Crystal & Symmetry & System & Theory & Remark & Result \\
\hline
α-cristobalite SiO$_2$(101) terminated by 4.9 non-geminal single silanol groups per nm² & - & reaction O-Ta(NMe2)4* + NH3 → O-Ta(NH2)(NMe2)3* + HNMe2 (co-reactant's ligand exchange; following O-H* + Ta(NMe2)5 → O-Ta(NMe2)4* + HNMe2; the grafted Ta is bonded to one O of the surface), 1.63 nm² cell & rev-vdW-DF2//r²SCAN+rVV10 & r2SCAN+rVV10 missed its lab check on barriers; a barrierless path may exist; a lower path may exist; the saddle may be that of another motion & surface reaction barrier from the adsorbed reactant, E$_{act}$ 0.51 eV; ΔE$_{TS}$ with reactants at infinite separation as reference 0.03 eV; barrier for the back reaction out of an intermediate 0.81 eV; energetic span of the reaction path, desorption included (largest rise from any state to a later one) 1.05 eV \\
gas-phase dissociation SeCl(OSiMe3) → Se(OSiMe3) + Cl & - & - & CCSD(T)//ωB97X-D3(BJ) & not checked against measurements & bond cleavage energy at 0 K 2.62 eV \\
a-HfO$_2$ (6.7 F/nm²) & - & Cl atom (bonded to Hf, and to Hf of the surface) of intact adsorbed HfCl4, coverage 0.84 per nm² & PBEsol ΔSCF on r²SCAN+rVV10 geometries & its lab check passed, but had no case like this; one small patch, and a learned potential made the glass; the surface is metastable, as it has a lower form; a bond of the surface opens & Cl 2p3/2 binding energy (referenced to the vacuum level of the adsorbate-free surface, calibrated to one measured line) 204.17 eV \\
amorphous oxide of In and Zn in the atomic ratio 2:1 & - & O atom (of a hydroxyl; neighbours Zn at 1.98 Å (which has 4 O), In at 2.09 Å (5 O), In at 2.52 Å (6 O); H at 0.977 Å; 0.98 Å from the defect) at interstitial H (charge -1; as a hydroxyl; nearest metals In at 2.4 Å, In at 2.5 Å, In at 2.6 Å, Zn at 2.6 Å and In at 2.9 Å) & HSE06 on r²SCAN geometries & such values missed their lab check; a learned potential made the glass; the structure isn't a minimum in HSE06; it may ionize in a larger cell; metals trap two of the electrons, and in HSE06 such forms are almost never as stable as charge +1; includes a lasting rearrangement of the glass & ¹⁷O quadrupole coupling C_Q (eQV_zz/h) -4.79 MHz; quadrupolar asymmetry 0.76 \\
amorphous oxide of Ga and Zn in the atomic ratio 1:2 & - & Ga atom (bonded to 4 O at 1.85 to 1.89 Å), defect-free, quenched sample 7 & DFT (r2SCAN) & such values missed their lab check; a learned potential made the glass; the sign means little, as η is near 1 & C_Q(⁷¹Ga) -10.4 MHz; quadrupolar asymmetry 0.94 \\
rock salt GaN with As on 2.08% of the anion sites & - & stress-free, Ga48N47As cell & r²SCAN+rVV10 & not checked against measurements & unit-cell edge length a 4.239 angstrom \\
rutile-phase TiO$_2$ containing 2 Al in place of Ti and 1 vacant O site per 8 formula units & - & lowest arrangement found, (110) film clamped to the lattice of SnO2, space group P1 & r²SCAN+rVV10 & not checked against measurements; the film keeps a shear from its dopants' order & in-plane strain ε$_∥$ applied via the basal lattice parameter (> 0 for tension) 4.71 %; in-plane film strain due to the mismatch in c (positive if tensile) 8.37 % \\
cubic diamond (C) & - & beryllium on a lattice site next to a carbon interstitial, charge -1, spin 1/2, about C1 symmetry, nucleus: C with 4 C at 1.48 to 1.56 Å, 2.05 Å from the atom with the most spin & DD-PBE0 on HSE06 geometries & this charge is never the stable one & A$_{iso}$(¹³C) 49.8 MHz; ¹³C anisotropic hyperfine parameter b (A∥ = a + 2b) 3.55 MHz; spin density integrated over the atom's Voronoi cell 0.035 electrons \\
the reaction SiFN(CH3)2* → N(CH3)2* + SiF* on Si-terminated ZrSi2(021) (axes c < a < b) & - & - & rev-vdW-DF2 & this method missed its lab check & forward barrier E$_a$,fwd, referenced to the adsorbed reactant 0.51 eV \\
the reaction CHC* → C2* + H* on Si-terminated NbSi2(10-12) precovered with 11.7 Si per nm² & - & 1.53 nm² cell & rev-vdW-DF2 & this method missed its lab check on clean surfaces' barriers; the surface itself rearranges; the layer rearranges into a lower form than its reference; the layer has a lower arrangement that the search missed; the barrier may be too high, as the path starts above the reactants' lowest state; a lower path, on which other bonds change too, may exist & reverse activation barrier from the separately adsorbed products 1.62 eV \\
pristine rutile TiO$_2$(110) & - & C atom (in C5HF6O2; bonded to H and 2 C) of reacted hexafluoroacetylacetone (enol) (split into C5HF6O2 (on Ti) and H (on O)), coverage 0.87 per nm² & r²SCAN+rVV10 & other products may be lower & length of the C–H bond 1.08 angstrom; bonded C–C distance 1.39 angstrom; height relative to the topmost heavy atom of the surface before adsorption 2.2 angstrom \\
adsorbed OH on clean GaSb(110) & - & coverage 0.63 per nm², intact & r²SCAN+rVV10 & - & length of the shortest adsorbate-to-surface O-Ga bond 1.81 angstrom; maximum change in O–H bond length upon adsorption -0.009 angstrom \\
monoclinic ZrO$_2$ & - & substitutional chlorine on the oxygen site next to substitutional strontium on the zirconium site, charge +3, on the O site with 3 Zr at 2.05 to 2.16 Å, atom: Cl with 4 O at 1.71 to 2.11 Å, 3 Zr at 2.55 to 3.11 Å and 1 Sr at 3.09 Å, part of the defect & PBEsol ΔSCF on r²SCAN geometries & such values missed their lab check, which had only other elements & ΔE$_B$(Cl 2p) relative to Cl_O (q = +1) 4.03 eV \\
NH$_2$/NH-terminated β-Si$_3$N$_4$(0001) (6.0 and 6.0 nm⁻², respectively) & - & reaction N-H* + SiH2Me2 → N-SiHMe2* + H2 (first ligand exchange), 1.50 nm² cell & transition-state theory on HSE06-D3(BJ)//r²SCAN+rVV10 & r2SCAN+rVV10 missed its lab check on barriers & log10 k for the surface reaction of the adsorbed reactant (k in s⁻¹, 300 °C) 0.0; log10 k for the surface reaction of the adsorbed reactant (k in s⁻¹, 400 °C) 1.8 \\
β-ZrF4(100) with one added ZrF4 unit & - & reaction Zr(CF3COO)* + F* + CF3COOH(g) → Zr(CF3COO)2* + HF(g) at the added Zr atom (originally bonded to 6 F), 1.54 nm² cell & HSE06-D3(BJ)//r²SCAN+rVV10 & not checked against measurements & reaction energy of ligand uptake -0.38 eV \\
RhF6 adsorbed on Rh(111) precovered with 9.9 O per nm² & - & 1.01 nm² cell & r²SCAN+rVV10//rev-vdW-DF2 & the same calculation in rev-vdW-DF2 missed its lab check on clean surfaces; the energy of spin polarization is rev-vdW-DF2's; the layer rearranges into a higher form than its reference, and a lower one may exist; the search may have missed a lower arrangement of the layer; the slab's lower magnetic state isn't used & adsorbate binding energy (negative = attractive) -3.03 eV; shift in adsorption energy vs. the clean surface (positive if weaker) 1.69 eV \\
an O vacancy with added S near the interface of amorphous Al2O3 on β-Ga2O3(-201) & - & 1.1 Å into the β-Ga2O3 from interface 1 & hybrid DFT (HSE06) & one site in one model & net spin polarization N↑ − N↓ in charge state 0 0.00 Bohr magnetons; length of the shortest bond formed by the S atom, with Ga, charge state 0 2.146 angstrom; IAO atomic charge of S for the defect in charge state 0 -0.22 e \\
VN & P-6m2 & silicon impurity atoms dissolved, rich limits set by the pure elements or spontaneous vacancies, ignoring other compounds & RPBE on r²SCAN geometries & the same calculation in r2SCAN missed its lab check; this route is in doubt & equilibrium E$_a$ for V-vacancy-assisted diffusion from the ground-state site, V-rich 5.92 eV; equilibrium E$_a$ for N-vacancy-assisted diffusion from the ground-state site, V-rich 4.14 eV; equilibrium E$_a$ for V-vacancy-assisted diffusion from the ground-state site, N-rich 3.97 eV; equilibrium E$_a$ for N-vacancy-assisted diffusion from the ground-state site, N-rich 9.98 eV \\
the reaction HCOOH* → COOH* + H* on Ru(10-15) precovered with 1.8 PhEt per nm² & - & 1.69 nm² cell, PhEt: ethylbenzene & harmonic transition-state theory on optB88-vdW//rev-vdW-DF2 & the same calculation in rev-vdW-DF2 missed its lab check on clean surfaces' barriers; an adsorbed state may be short-lived; the saddle is mainly another motion than the bond's breaking & log10(k$_1$/s⁻¹), forward step, T = 200 °C 11.6; log10(k$_1$/s⁻¹), forward step, T = 300 °C 11.8; log10(k$_1$/s⁻¹), forward step, T = 400 °C 12.0 \\
dissociation of adsorbed Si$_2$H$_6$ into SiH$_3$SiH$_2$* and H* on Si-terminated CoSi$_2$(111) bearing 5.4 SiCl per nm² & - & 1.12 nm² cell & optB88-vdW//rev-vdW-DF2 & the same calculation in rev-vdW-DF2 missed its lab check on clean surfaces' barriers; an adsorbed state may be short-lived & reverse activation barrier from the separately adsorbed products 1.21 eV \\
Ir & Fm-3m & rhodium on a lattice site & PBEsol on r²SCAN geometries & not checked against measurements & E$_{sol}$(Rh) vs. bulk Rh -0.10 eV \\
amorphous In-Ga oxide (In:Ga = 3:1) & - & O atom (bonded to 3 In and 1 Ga; 2.43 Å from the defect) at an O vacancy (charge 0; the missing O was bonded to 2 In and 2 Ga; nearest metals Ga at 1.5 Å, Ga at 1.7 Å, In at 2.5 Å, In at 2.7 Å and In at 3.6 Å) & HSE06 on r²SCAN geometries & such values missed their lab check; a learned potential made the glass & ¹⁷O quadrupole coupling C_Q (eQV_zz/h) -3.02 MHz \\
gaseous Ga(EtCp)Me2 & - & name: (ethylcyclopentadienyl)dimethylgallium & binary-encounter-Bethe (BEB) theory on Hartree-Fock orbitals with an ωB97M-V threshold & this method missed its lab check & maximum total electron-impact ionization cross section 25.0 Å² \\
wurtzite GaN & P6$_3$mc & substitutional iron on the gallium site next to substitutional oxygen on the nitrogen site, charge 0, spin 2, about Cs symmetry, nucleus: Ga with 4 N at 1.92 to 1.96 Å, 3.12 Å from the atom with the most spin, mean of 2 alike & r²SCAN on HSE06 geometries & the isotropic part lacks core polarization; in a test radical the isotropic part was over 25% off the all-electron value & ⁶⁹Ga isotropic hyperfine coupling 11.5 MHz; axial hyperfine coupling constant b of ⁶⁹Ga (with A∥ = a + 2b) 0.89 MHz \\